First-principles data

compound & symmetry & system & method & remark & result \\
\hline
reaction chd* → cyclo[CH2CHCHCHCHCH]* + H* on Ru(0001) precovered with 2.9 PF3 per nm² & - & 1.02 nm² cell, chd: 1,3-cyclohexadiene & harmonic transition-state theory on RPBE//rev-vdW-DF2 & any barrier to entering the layer is left out; may be too fast, as any rise to the separated fragments isn't counted & common logarithm of the reaction probability per surface collision from the gas phase at 300 °C, layer blocking not included -4.4 \\
H(ads) on Mo3Si(110) (Si termination, PF3 precoverage 3.7 nm⁻²) & - & 1.35 nm² cell & optB88-vdW//rev-vdW-DF2 & the same calculation in rev-vdW-DF2 missed its lab check on clean surfaces & reaction energy of formation from gaseous H2 -0.17 eV; change in E_ads with respect to the pristine surface (positive = less strongly bound) -0.14 eV \\
rock salt GaN with Be on 16.7% of the cation sites and Ge on 16.7% of the cation sites & - & stress-free, one quasi-random Ga32Be8Ge8N48 cell & HSE06 on r2SCAN+rVV10 geometries & this method missed its lab check & calculated energy band gap (counting any defect levels) 2.25 eV \\
SiO2 & - & recoiling Si atom, α-quartz structure, bonded to 4 O, 180-atom cell at 0 K, kicked along [0.27 -1 0.73 -0.64], 49° from pointing at a bonded neighbour, on a line that passes 1.2 Å from the O atom 3.3 Å ahead, one trajectory after a recoil of 35.7 eV & r2SCAN molecular dynamics & - & PKA displacement at t = 3.59 fs 0.55 Å; PKA displacement at t = 5.07 fs 0.75 Å; PKA displacement at t = 7.4 fs 1.06 Å; PKA displacement at t = 10.76 fs 1.48 Å; PKA displacement at t = 16.24 fs 2.10 Å; PKA displacement at t = 24.93 fs 2.88 Å \\
Ti(N(CH3)2)2(NH3)Cl2(a) → Ti(N(CH3)2)2(NH2)Cl2(a) + H(a) on N,Ti-terminated TiN(100) & - & - & r2SCAN+rVV10//rev-vdW-DF2 & this method puts whole depositions too far uphill & ΔrE for separately adsorbed species 0.23 eV \\
bare ZrN(100) & - & ordered monolayer of the carboxylic acid C7H6O2 (R-COOH → RCOO* + ½ H2, R = phenyl), 3.18 molecules per nm², 1 per cell & rev-vdW-DF2 & this kind of calculation missed its lab check & SAM thickness (uncoated surface's top atom to molecules' top atom, H atoms excluded) 6.9 Å \\
aluminum antimonide & F-43m, no. 216 & Be substituting for Al at the Al core of a 30° Shockley partial, Burgers vector 1/6⟨112⟩, line along ⟨110⟩, glide plane (111), core structure: glide set, with its core atoms paired along the line, one defect per 17.5 Å of line & DFT-r2SCAN & this method missed its lab check in Si; only the best place tried, as it's hardly bound or is repelled; includes the potential of a charged line, which depends on the cell & segregation energy to the dislocation for charge state -1, sign chosen so that positive means attraction -0.11 eV \\
alpha-aluminium oxide & - & Ta(i) defect, net spin 2 μB at charge -1 and 1 μB at charge -2, in a metastable form at charge -2 & DFT-r2SCAN & one charge is never the lowest (negative U); the spin is unsure; such values missed their lab check & lattice relaxation energy in charge state -1, starting from the relaxed structure of charge state -2 1.13 eV; Huang–Rhys factor for lattice relaxation after the charge-state change -2 → -1, evaluated in charge state -1 20; effective phonon frequency ħΩ for charge state -1 in the -1/-2 configuration coordinate diagram 45 meV; lattice relaxation energy in charge state -2, starting from the relaxed structure of charge state -1 1.11 eV; Huang–Rhys factor for lattice relaxation after the charge-state change -1 → -2, evaluated in charge state -2 19; effective phonon frequency ħΩ for charge state -2 in the -1/-2 configuration coordinate diagram 46 meV \\
surface-chlorinated monoclinic HfO2(-111), Cl coverage 2.3 terminal + 6.9 bridging per nm² & - & recoil ejection of O from the surface, kick 50° from the outward normal at a random open azimuth to the O atom, which has 3 O-Hf bonds to the surface and lies 2.20 Å below the highest atom, 1.31 nm² cell at 0 K & r2SCAN molecular dynamics & not checked against measurements & estimated kinetic energy remaining in the outward motion of O once free of the surface, given a recoil of 15.93 eV 2.27 eV; estimated kinetic energy remaining in the outward motion of O once free of the surface, given a recoil of 20.57 eV 5.03 eV \\
amorphous gallium zinc oxide with an atomic Ga:Zn ratio of 1:2 & - & O atom (neighbours Ga at 1.87 Å (which has 4 O), Zn at 1.90 Å (4 O), Zn at 2.03 Å (4 O); 3.64 Å from the defect) at an O vacancy (charge 0; the missing O was bonded to 1 Ga and 2 Zn; nearest metals Zn at 1.3 Å, Ga at 1.6 Å, Zn at 2.2 Å, Zn at 3.4 Å and Ga at 3.4 Å), 1 eV broadening, energy scale calibrated to ZnO's measured peak & LAK with a full core hole on r2SCAN geometries & not checked against measurements; a learned potential made the glass & O K-edge XAS peak cross-section (1st of 3 peaks) 1.07 Mb; O K-edge XAS intensity at the top of peak 2 of 3 (as a cross section) 0.90 Mb; O K-edge XAS peak height (absolute cross section, 3rd of 3 peaks) 0.41 Mb \\
reaction Cu(P(CH3)3)Cp(g) + 15/2 N2O(g) → Cu(s) + P(CH3)3(g) + 5 CO(g) + 15/2 N2(g) + 5/2 H2O(g) & - & - & ωB97M-V with measured sublimation enthalpies & this method missed its lab check & enthalpy of reaction at 298 K -20.19 eV \\
single H at an O vacancy in amorphous In-Ga-Sn-Zn-O with atomic ratio In:Ga:Sn:Zn = 2:1:1:2 & - & mean over sites & HISS & a learned potential made the glass; not checked against measurements & ΔE per H for filling the vacancy from H2(g), q = 0 (empty) → +1 (filled), EF = E_CBM (negative = favorable) -0.24 eV; ΔE per H for filling the vacancy from H2(g), q = +2 (empty) → +1 (filled), EF = E_CBM (negative = favorable) -0.66 eV \\
V_O near the HfO2/GaN(0001) interface & - & 0.8 Å into the amorphous HfO2 from interface 1, the Ga face, (0001), of GaN against HfO2 & DFT-HSE06 & one site in one model; includes a wider rearrangement of the stack; a lower structure may be missing; this method missed its lab check & ε(+2/0) − E_VBM, GaN 2.02 eV \\
monoclinic zirconium oxide & - & Au(Zr) defect, net spin 1 μB at charge -4 and 0 μB at charge -5 & DD-r2SCAN & it has rearranged away from the named sites; one charge is never the lowest (negative U); an unsure charge correction; the host also self-traps holes; such values missed their lab check & full width at half maximum of the emission band at 0 K for hole capture at charge -5 0.45 eV \\
a-InGaZnO (In:Ga:Zn = 1:3:2) & - & O atom (bonded to 2 Ga and 1 Zn; 3.27 Å from the defect) at interstitial H (charge -1; as a hydroxyl; nearest metals Ga at 2.5 Å, Zn at 2.5 Å, Zn at 2.6 Å, Ga at 2.7 Å and In at 2.9 Å) & LAK on r2SCAN geometries & such values missed their lab check; a learned potential made the glass; metals trap two of the electrons, and in HSE06 such forms are almost never as stable as charge +1; includes a lasting rearrangement of the glass; the sign means little, as η is near 1 & C_Q(¹⁷O) -2.22 MHz \\
β-silicon nitride & P63/m, no. 176 & C(Si)-Ti(Si) pair, charge -1, spin 1/2, about Cs symmetry, nucleus: Si with 4 N at 1.67 to 1.75 Å, 3.01 Å from the atom with the most spin, mean of 2 alike & r2SCAN on HSE06 geometries & - & spin-up minus spin-down electron count in the atom's Voronoi cell 0.006 electrons \\
rutile GeO2 (P42/mnm) with Nb on 2.08% of the Ge sites (7.5×10²⁰ cm⁻³) & - & periodic array of neutral dopants, at the undoped r2SCAN lattice, no spin-orbit coupling & LAK on r2SCAN geometries & not checked against measurements & doped-to-undoped conduction band velocity ratio at the filling level for one electron per dopant, corrected for supercell band folding 0.98; retained spectral weight (unfolded conduction band, at the level for 1 electron/dopant) 97 %; projection of the conduction band onto Nb atoms at the Fermi energy for one electron per dopant atom 0.2 %; wavefunction weight of the undoped conduction band on the replaced atom, at the nominal Fermi level for one electron per impurity atom 1.2 % \\
c-silicon & - & substitutional Au adjacent to a vanadium interstitial, charge +1, spin 1/2, about C2v symmetry, nucleus: Si with 4 Si at 2.36 to 2.37 Å, 4.73 Å from the atom with the most spin, mean of 2 alike & DD-PBE0 on HSE06 geometries & the ground state is unsure; may be spin-contaminated & spin-up minus spin-down electron count in the atom's Voronoi cell -0.036 electrons \\
wurtzite aluminum nitride & P63mc, no. 186 & Ga(Al)-v(N) pair, charge 0, spin 1/2, about C1 symmetry, nucleus: N with 4 Al at 1.87 to 1.89 Å, 4.44 Å from the atom with the most spin & DD-PBE0 on HSE06 geometries & - & ¹⁴N isotropic hyperfine coupling constant 17.5 MHz; axial part b of the ¹⁴N hyperfine interaction (A∥ = a_iso + 2b) 1.83 MHz; ¹⁴N quadrupole coupling constant e²qQ/h 0.14 MHz; spin-up minus spin-down electron count in the atom's Voronoi cell 0.041 electrons \\
tetragonal BaTiO3(001) thin film (space group P4mm) with aluminum (001) top and bottom electrodes shorted together & - & 16 cation planes thick, ending in TiO2 below and BaO above, fcc Al strained to fit the film, started as one domain, polarized toward the top interface, polarity named as it started, at the interface that the polarization points away from & r2SCAN+rVV10 & not checked against measurements; the film split into two opposed domains, so its polarization and field are only means; an electrode reconstructed & surface density of contacts between the film's O and the electrode's Al 12.7 per nm²; shortest distance from a film oxygen atom to an electrode aluminum atom 1.88 Å; mean contact distance between the film's oxygen and the electrode's aluminum atoms 1.88 Å; surface density of contacts between the film's Ti and the electrode's Al 25.4 per nm²; shortest distance from a film titanium atom to an electrode aluminum atom 2.90 Å; mean contact distance between the film's titanium and the electrode's aluminum atoms 2.90 Å \\
wurtzite gallium(III) nitride & - & Fe(Ga)-Li(i) pair, charge 0, spin 2, about Cs symmetry, nucleus: Ga with 4 N at 1.92 to 2.00 Å and 1 Li at 2.36 Å, 3.39 Å from the atom with the most spin, mean of 2 alike & r2SCAN on HSE06 geometries & the isotropic part lacks core polarization; in a test radical the isotropic part was over 25% off the all-electron value & A_iso(⁶⁹Ga) 5.92 MHz; anisotropic part (A∥ − a_iso)/2 of the ⁶⁹Ga hyperfine interaction 0.57 MHz \\
ZB indium(III) phosphide & - & C(P)-v(P) pair, in its lowest form at each charge & DD-r2SCAN & - & lowest diagonal component of the elastic dipole tensor in its principal axes, for charge state +2 and a Fermi level at the valence band edge (positive if it swells the crystal) 0.2 eV; middle of the three eigenvalues of the elastic dipole P, charge state q = +2, Fermi level pinned at the VBM, P > 0 for expansion 0.3 eV; maximum principal elastic dipole, charge +2, EF − E_VBM = 0 (positive for expansion) 2.9 eV \\
amorphous indium gallium oxide with an atomic In:Ga ratio of 1:1 & - & O atom (bonded to 2 In and 1 Ga at 1.85 to 2.22 Å), defect-free, quenched sample 7 & LAK on r2SCAN geometries & such values missed their lab check; a learned potential made the glass & C_Q(¹⁷O) 4.20 MHz \\
S diffusion along the Σ5 twist grain boundary on the (001) plane of fcc Ir & - & - & RPBE & the same calculation in r2SCAN missed its lab check & energy of S in the substitutional position above its ground-state configuration there 0.00 eV; ΔE(S_Ir–V_Ir) vs. the lowest-energy S configuration there 0.43 eV; S interstitial(cy) energy relative to the S ground-state configuration there 1.11 eV \\
V_Si near the SiO2/Si0.25Ge0.75(001) interface (Si0.25Ge0.75 strain-relaxed) & - & 1.0 Å into the Si0.25Ge0.75 from interface 1, at a site bonded to 1 Ge + 1 O + 2 Si & DFT-HSE06 & one site in one model; a nearby site is lower; a lower state of another sort isn't counted; includes a wider rearrangement of the stack; its rebonding leaves an atom further out short of a bond; this method missed its lab check & effective electron correlation energy, U_eff, of the defect in charge state +1 0.39 eV; effective electron correlation energy, U_eff, of the defect in charge state 0 0.60 eV \\
Ru(acac)3 adsorbed on Al-terminated RuAl(100) precovered with 14.9 Al per nm² & - & 1.61 nm² cell, acac: acetylacetonate & rev-vdW-DF2 & the layer is metastable & change in surface work function after adsorption -0.94 eV; highest unscaled harmonic adsorbate frequency ω_max 3095 cm-1 \\
hexagonal lanthanum(III) oxide & P-3m1, no. 164 & Sb(La) defect, net spin 0 μB at charge +2 and 1 μB at charge +1, in a metastable form at charge +2 & DFT-HSE06 & one charge is never the lowest (negative U); from an extrapolated curve; such barriers missed their lab check, and real ones can be far lower & classical thermal barrier for electron capture from the 1D configuration-coordinate model, starting charge state +2 0.42 eV \\
ZnF2(110) & - & ligand transfer F* + HCOOH → HCOO* + HF, which hands HCOO to a top Zn atom (originally bonded to 5 F), 1.65 nm² cell & r2SCAN+rVV10 & - & Bader charge on the reacting F atom in the transition state -0.76 e; Bader charge on the reacting H atom in the transition state 0.69 e \\
unsupported (010) nanosheet comprising 6 cationic layers of orthorhombic Pca21-HfO2 & - & polar axis c, 2×1 cell, bare, doped with 1 Si for Hf per 53 Å² cell, dopants in the outermost cation layer at the face with the higher vacuum level before doping & PBEsol on r2SCAN+rVV10 geometries & the same calculation in r2SCAN+rVV10 missed its lab check & E_seg(Si) relative to a mid-film site (negative means segregation is preferred) -1.249 eV per Si \\
HNMe2 adsorbed on bare tetragonal SrTiO3(001), TiO2-ended & - & coverage 0.83 per nm², intact & RPBE-D3//r2SCAN+rVV10 & the real surface's reconstruction is left out & E_ads (negative for stable adsorption) -1.39 eV \\
layered Ruddlesden-Popper perovskite Ca4Zr3O10 & - & (001) film at -2% biaxial strain, space group P21/c & DFT (LDA) & not checked against measurements; the Ruddlesden-Popper cell can't hold tilts that may lower it & strain-induced energy change ΔE from the zero-stress state 234.6 meV per formula unit; average in-plane stress σ_avg (> 0 for tension) -6.4 GPa \\
4H-silicon carbide & - & Sc dopant on a Si site adjacent to a vanadium dopant on a Si site, on the quasi-cubic site of Si and the quasi-cubic site of Si, net spin 1 μB at charge +1 and 0 μB at charge 0, in a metastable form at charge 0 & DD-r2SCAN & the carrier changes its orbital on the way; from an extrapolated curve; such barriers missed their lab check, and real ones can be far lower & classical barrier to hole trapping by the defect in charge state 0, from configuration-coordinate curves 0.01 eV \\